Computed values

Within DFT-r2SCAN, InTiPt2 (Pmmn) is found to have a wavelength (dip in reflectance) of 490 nm and a reflectance (dip in reflectance) of 48 %.

Within DFT-r2SCAN, Ir3RuO8 (Immm) is found to have a wavelength (dip in reflectance) of 500 nm and a reflectance (dip in reflectance) of 13 %.

Within DFT-r2SCAN, V2Sc2C3 (C2/m) is found to have a wavelength (dip in reflectance) of 450 nm and a reflectance (dip in reflectance) of 36 %.

BaAlSn (P63/mmc) was studied in DFT-r2SCAN, where its wavelength (dip in reflectance) equals 520 nm and its reflectance (dip in reflectance) equals 39 %.

Within DFT-r2SCAN, TaTiC2 (R-3m) is found to have a wavelength (dip in reflectance) of 600 nm and a reflectance (dip in reflectance) of 30 %.

Within DFT-r2SCAN, ZnY2Se (Cmcm) is found to have a wavelength (dip in reflectance) of 400 nm and a reflectance (dip in reflectance) of 23 %.

Within DFT-r2SCAN, Al2NiCo (P4/mmm) is found to have a wavelength (dip in reflectance) of 520 nm and a reflectance (dip in reflectance) of 36 %.

ZnRhRuNb (F-43m) was studied in DFT-r2SCAN, where its wavelength (dip in reflectance) equals 530 nm and its reflectance (dip in reflectance) equals 52 %.

Within r2SCAN+rVV10, Y5SbS5 (C2/m) is found to have a wavelength (dip in reflectance) of 680 nm and a reflectance (dip in reflectance) of 5 %.

Within DFT-r2SCAN, Zn2Pd2Sr3P4 (P-3m1) is found to have a wavelength (dip in reflectance) of 450 nm and a reflectance (dip in reflectance) of 30 %.

PtPd2CuO6 (Cmmm) was studied in r2SCAN+U, where its wavelength (dip in reflectance) equals 660 nm and its reflectance (dip in reflectance) equals 36 %.

Al2GaZn5 (Pbam) was studied in DFT-r2SCAN, where its wavelength (dip in reflectance) equals 580 nm and its reflectance (dip in reflectance) equals 77 %.

Within DFT-r2SCAN, Ir7Ca4As6 (Im-3m) is found to have a wavelength (dip in reflectance) of 500 nm and a reflectance (dip in reflectance) of 41 %.

IrYB (P-6m2) was studied in DFT-r2SCAN, where its wavelength (dip in reflectance) equals 480 nm and its reflectance (dip in reflectance) equals 38 %.

Within DFT-r2SCAN, Os3Sr2B5 (C2) is found to have a wavelength (dip in reflectance) of 720 nm and a reflectance (dip in reflectance) of 36 %.

Within DFT-r2SCAN, ZnPd2Fe (P4/mmm) is found to have a wavelength (dip in reflectance) of 530 nm and a reflectance (dip in reflectance) of 52 %.

BiIrMg4 (C2/c) was studied in DFT-r2SCAN, where its wavelength (dip in reflectance) equals 530 nm and its reflectance (dip in reflectance) equals 44 %.

Pb2NiZr6 (P-62m) was studied in DFT-r2SCAN, where its wavelength (dip in reflectance) equals 420 nm and its reflectance (dip in reflectance) equals 43 %.

Within DFT-r2SCAN, IrCo2Zr3 (Cmmm) is found to have a wavelength (dip in reflectance) of 580 nm and a reflectance (dip in reflectance) of 46 %.

PtSr2As2 (C2/m) was studied in r2SCAN+rVV10, where its wavelength (dip in reflectance) equals 690 nm and its reflectance (dip in reflectance) equals 33 %.

Within DFT-r2SCAN, Zn5Ni5Y2 (Pmmm) is found to have a wavelength (dip in reflectance) of 440 nm and a reflectance (dip in reflectance) of 47 %.

Within DFT-r2SCAN, Ir2Bi2O7 pyrochlore is found to have a wavelength (dip in reflectance) of 620 nm and a reflectance (dip in reflectance) of 8 %.

ZnIr5Sc4 (P4/mmm) was studied in DFT-r2SCAN, where its wavelength (dip in reflectance) equals 400 nm and its reflectance (dip in reflectance) equals 34 %.

Within r2SCAN+rVV10, NiNb2Se5 (Cmcm) is found to have a wavelength (dip in reflectance) of 400 nm and a reflectance (dip in reflectance) of 29 %.

In5Ag3Ba2 (P-4m2) was studied in DFT-r2SCAN, where its wavelength (dip in reflectance) equals 630 nm and its reflectance (dip in reflectance) equals 57 %.

ScTe (P4/nmm) was studied in r2SCAN+rVV10, where its wavelength (dip in reflectance) equals 630 nm and its reflectance (dip in reflectance) equals 20 %.

ordered Hf0.5Ti0.5Pt3 (P4/mmm) was studied in DFT-r2SCAN, where its wavelength (dip in reflectance) equals 410 nm and its reflectance (dip in reflectance) equals 58 %.

AlZnPdTi (F-43m) was studied in DFT-r2SCAN, where its wavelength (dip in reflectance) equals 520 nm and its reflectance (dip in reflectance) equals 38 %.

Ca3PtSi3 (C2/m) was studied in DFT-r2SCAN, where its wavelength (dip in reflectance) equals 690 nm and its reflectance (dip in reflectance) equals 35 %.

Within DFT-r2SCAN, MgSc5As6 (C2/m) is found to have a wavelength (dip in reflectance) of 530 nm and a reflectance (dip in reflectance) of 36 %.

Within DFT-r2SCAN, TiZrGe (P-62m) is found to have a wavelength (dip in reflectance) of 480 nm and a reflectance (dip in reflectance) of 38 %.

Within DFT-r2SCAN, Ga3Ru4Zr (R-3m) is found to have a wavelength (dip in reflectance) of 390 nm and a reflectance (dip in reflectance) of 42 %.